Calculated properties

DFT-PBEsol predicts that Ga2Cu3Y (P6/mmm) has a density of electronic states g(E) within roughly 0.4 eV on either side of the Fermi level of 0.469 states/eV per atom.